Ag₂In₂Se₃S (space group Pm) was studied in PET-OMat-S (machine-learned potential), where its E_f equals -0.4 eV/atom.

Within HSE, Ag₂CuTaTe₄ (space group P4̄2m) is found to have an E_f of -0.4 eV/atom.

Within GGA-PBEsol, Ag2Ga3 (space group P-3m1) is found to have an E_f of 0.0 eV/atom.

Ta₂MoAlN₂ (space group P4/nmm) was studied in HSE, where its E_f equals -0.7 eV/atom.

Within MACE-MPA-0 (machine-learned potential), Pb3CGe2 (space group I-4m2) is found to have an E_f of 0.7 eV/atom.

CdHg₂Se₃ (space group P3m1) was studied in r²SCAN, where its E_f equals -0.4 eV/atom.

Within MACE-MPA-0+D3(BJ) (machine-learned potential), Rb2ThAu2S4 (space group C2/m) is found to have an E_f of -1.2 eV/atom.

V₅Ir (space group Cmmm) was studied in MACE-MPA-0 (machine-learned potential), where its E_f equals -0.3 eV/atom.